Q: What does r2SCAN+rVV10 give for the band of the antisymmetric Al-C stretch of CH3 bonded to two Al (mixed with the symmetric Al-C stretch of CH3 bonded to Al; one mode per cell) at the reacting site after the step O-SiMe3* + Al2Me6 → O-Al2Me5* + SiMe4 (earlier: SiMe3(NMe2) binds at O-H and loses NMe2 as HNMe2) on α-cristobalite SiO2(101) with 4.9 single silanols per nm² (1.6 nm² cell) (remark: such values missed their lab check in r2SCAN+rVV10; the product may have lower forms)?
A: The wave number (harmonic) is 526 cm⁻¹ and the ω_harm (D in place of H) is 478 cm⁻¹.

Task: estimate the rev-vdW-DF2 result for the band of the Si-H stretch of SiH bonded to Ge and two Si (one mode per cell) beside the reacting site before the step SiH4(g) → SiH3* + H* (at two bonded surface atoms (bare Ge and bare Ge)) on otherwise H-passivated (110) surface of Si (1.3 nm² per periodic cell).
Answer: wave number (harmonic) 2049 cm⁻¹

Task: estimate the DFT-r2SCAN result for the La_Hf-H_i associate in monoclinic HfO2 [P2_1/c, no. 14] (charge 0, C1 symmetry, local vibrational mode: the 2nd highest of 2, a bend or wag of H across its bond to O).
Answer: wave number within the harmonic approximation 948 cm⁻¹ and harmonic vibrational frequency with ¹⁸O substituted for ¹⁶O at an O site 0.98 Å from the defect H atom 945 cm⁻¹

Task: estimate the r2SCAN+rVV10 result for a gain peak (mostly the antisymmetric deformation of CH3 bonded to Si; the higher in wavenumber of 2 such) in the infrared difference spectrum (after less before, reacting groups only, field normal to the surface, 20 cm-1 line width) of the step SiMe3(NMe2) → SiMe3* + NMe2* on uncovered hexagonal La2O3(0001) (1.2 nm² per periodic cell) (remark: such values missed their lab check in r2SCAN+rVV10; the product may have lower forms).
Answer: wave number (harmonic) 1475 cm⁻¹

Q: What does DFT-PBEsol give for the band of the antisymmetric Hf-N stretch of N bonded to two C and Hf (mixed with the rock of CH3 bonded to N; symmetric N-C stretch of CH3 bonded to N; 2 modes per cell) at the reacting site after the step Ge-H* + Hf(NMe2)4 → Ge-Hf(NMe2)3* + HNMe2 on Ge(100)-(2×1), with one H on each dimer atom (1.3 nm² cell) (remark: the product may have lower forms)?
A: The intensity-weighted average harmonic wavenumber is 531 cm⁻¹.

Task: estimate the DFT-PBEsol result for the band of the antisymmetric Mo-O stretch of O bonded to three Mo (the lower in wavenumber of 2 such; one mode per cell) at the reacting site after the step OH* → O* + H* (earlier: OH is adsorbed alone) on adsorbate-free Mo(110) (1.1 nm² per periodic cell) (remark: such values missed their lab check in r2SCAN+rVV10; the product may have lower forms).
Answer: wave number (harmonic) 364 cm⁻¹

Q: What does DFT-r2SCAN give for the Mg_Ga-H_i associate in gallium arsenide GaAs (charge 0, Cs symmetry, local vibrational mode: the 2nd highest of 5) (remark: the cell may be too small; less sure, as it changed much with one k-point)?
A: The wave number within the harmonic approximation is 623 cm⁻¹, the harmonic wavenumber with deuterium substituted for the hydrogen atom of the defect is 462 cm⁻¹ and the harmonic mode frequency ω (defect Mg as ²⁶Mg instead of ²⁴Mg) is 621 cm⁻¹.

Task: estimate the rev-vdW-DF2 result for the band of the symmetric Co-Cl stretch of Cl bonded to three Co (mixed with the motion of the slab's own bonds; Mo-Cl stretch of Cl bonded to two Co and Mo; one mode per cell) at the reacting site after the step MoCl5 → MoCl4* + Cl* on bare Co(0001) (0.8 nm² cell) (remark: such values missed their lab check in r2SCAN+rVV10; the product may have lower forms).
Answer: wave number (harmonic) 311 cm⁻¹